When a free-standing 2D crystal of MnNiCl$_2$I$_2$ [Cm] (1-layer) is calculated with rev-vdW-DF2, the energy of cleavage is 0.24 J/m2. We ran LDA+U on the (001) facet of TiO$_2$-II (4.9 Å thick film) and found that its electron affinity (EA) is 4.33 eV. As measured, TiO2 (phase not stated) has an electron affinity of 4 eV. When the (010) surface of monoclinic KO3Cl [P21/m] (11.2 Å film) is calculated with DFT (PBEsol), the ionization potential (IP) is 6.76 eV. When VTaC$_2$ [P-6] is calculated with DFT (PBEsol), the DOS within ~0.4 eV of E$_F$ is 0.489 states/eV per atom. When CdZrO$_3$ [R3c] is calculated with DFT (LDA), the atomic volume is 12.6 Å³/atom. When the (10-10) facet of wurtzite AlAs (13.9 Å thick film) is calculated with DFT (PBEsol), the electron affinity (EA) is 3.96 eV. As measured, AlAs (F-43m) has an electron affinity of 3.5 eV (approximate value). We ran DFT (PBEsol) on S [P3$_1$21] and found that its unit cell dimension a is 4.394 Å and its unit-cell edge length c is 4.405 Å. We ran DFT (PBEsol) on the (10-10) facet of ZrN [P6$_3$/mmc] (11.0 Å thick film) and found that its average nearest-neighbor distance is 2.238 Å, its extent of the slab's atomic coordinates along the surface normal is 9.484 Å and its min. internuclear distance is 2.169 Å.